Simulation summary

Task: estimate the HISS result for substitutional aluminum (Al_Zr) near the interface in an amorphous ZrO2-on-Al2O3 stack, both layers amorphous (1.3 Å into the amorphous ZrO2 from interface 1, at a site bonded to 7 O, Fermi level at the VBM of amorphous ZrO2, against fcc Al and hcp Zr) (remark: one site in one model; not converged with the cell's size; a hybrid's energy for a metal is a doubtful reference; not checked against measurements).
Answer: defect formation energy in charge state +2 0.09 eV, defect formation energy in charge state +1 1.60 eV and defect formation energy in charge state 0 4.70 eV

Q: What does r²SCAN give for O interstitial near the interfaces of HfO2 on SiO2 on Si(110) (3.3 Å into the Si from interface 1, the upper (110) face of Si against SiO2, bonded to 2 Si at charge 0, Fermi level at the VBM of Si, against O2 molecules) (remark: one site in one model; not checked against measurements)?
A: The defect formation energy in charge state 0 is -3.00 eV.

Q: What does RPBE//rev-vdW-DF2 give for CH2CH2I on F-precovered Rh(111) (9.9 F/nm²) (slab cell with a surface area of 1.01 nm²) (remark: the same calculation in rev-vdW-DF2 missed its lab check on clean surfaces)?
A: The formation energy relative to CH4(g), HI(g) and H2(g) is 2.12 eV.

Q: What does optB88-vdW//rev-vdW-DF2 give for atomic Al adsorbed on Al/Rh-terminated RhAl(110) precovered with 5.9 Al(CH3) per nm² (slab cell with a surface area of 1.01 nm²) (remark: the same calculation in rev-vdW-DF2 missed its lab check on clean surfaces)?
A: The formation energy with respect to Al(s) is 0.41 eV and the change in E_ads with respect to the pristine surface (positive = less strongly bound) is 1.06 eV.

Q: What does r²SCAN give for interstitial H near the interface of SiO2 on relaxed Si0.25Ge0.75(001) (8.6 Å into the Si0.25Ge0.75 from interface 1, bonded to 1 Ge + 1 Si at charge +1, bonded to 1 Si at charge -1, Fermi level at the VBM of Si0.25Ge0.75, against H2 molecules) (remark: one site in one model; not checked against measurements)?
A: The defect formation energy in charge state +1 is 1.29 eV, the defect formation energy in charge state 0 is 1.64 eV and the defect formation energy in charge state -1 is 1.63 eV.

Task: estimate the r²SCAN result for Si on Hf's site near the interface of Hf0.5Zr0.5O2/SiO2 on Si(001) (0.8 Å into the amorphous SiO2 from interface 2, the first interface of SiO2 with Hf0.5Zr0.5O2, at a site bonded to 5 O, Fermi level at the VBM of Si, against Si and hcp Hf) (remark: one site in one model; includes a wider rearrangement of the stack; not converged with the cell's size; not checked against measurements).
Answer: defect formation energy in charge state 0 2.59 eV

Task: estimate the r²SCAN result for a silicon vacancy (V_Si) in the vicinity of the Si(111)-Si3N4 interface (in Si, 3.7 Å from interface 1, site coordinated by 4 Si, EF at the Si VBM, chemical potential referenced to Si) (remark: one site in one model; not checked against measurements).
Answer: defect formation energy in charge state +2 2.72 eV

Task: estimate the optB88-vdW//rev-vdW-DF2 result for W(C2H4)Cl5* on W(110) (remark: the same calculation in rev-vdW-DF2 missed its lab check; some starts fell apart, so it may be short-lived).
Answer: ΔE_form (ref. W(s), CH4(g), HCl(g), H2(g)) -2.69 eV